Computed values

Q: What does DFT (r2SCAN) give for HgZn3Se2Te2 [Pmm2]?
A: The elastic Debye temperature θD is 211.0 K.

Q: What does DFT-PBEsol give for Zr3SiP [Cmcm]?
A: The elastic Debye temperature θD is 354.9 K.

Q: What does HSE12s give for hexagonal close-packed elemental lithium?
A: The elastic Debye temperature θD is 384.8 K.
Measurements on Li (P63/mmc) find a Debye temperature of 355 K (hcp, calorimetric).

Q: What does DFT (r2SCAN) give for the Ir-Sn compound Ir₂Sn [Pnma]?
A: The elastic Debye temperature θD is 291.6 K.

Q: What does vdW-DF3-opt2 give for Rb₂PbBr₂I₂ [I4/mmm]?
A: The elastic Debye temperature θD is 106.7 K.

Q: What does MACE-MPA-0 (machine-learned potential) give for hcp elemental ruthenium [P6₃/mmc]?
A: The elastic Debye temperature θD is 580.2 K.
Experimentally, it has a Debye temperature of 600 K (hexagonal, approximate).

Task: estimate the PET-OMat-S (machine-learned potential) result for the Co-Rh-Au compound CoRh₆Au [P4/mmm] (remark: not the ground state).
Answer: elastic Debye temperature θD 376.0 K

Q: What does DFT (r2SCAN) give for the potassium sodium phosphide K₂NaP [P6₃/mmc]?
A: The elastic Debye temperature θD is 280.0 K.